## CoSbS (cobalt antimony sulfide) in P2_13, phosphorus in an interstitial position
the study of a defect (r2SCAN, against HSE06's band edges) results
defect formation energy at mid-gap under the most favorable growth conditions: 4.40 eV
ΔE_f of the interstitial (E_F at mid-gap, μ of the pure element): 3.65 eV